DFT results

| formula | space group | system | method | average distance d_avg from Au to the 12 nearest atoms [Å] |
|---|---|---|---|---|
| Pt₂Ag₅Au₅ | Pmmm | superlattice with a 1 + 1 repeat | DFT-r2SCAN | 2.891 |